Simulation summary

When the (010) surface of WMo2 [C2/m] (4.4 Å film) is calculated with vdW-DF2, the density of states within about 0.2 eV of the Fermi level is 1.024 states/eV per atom.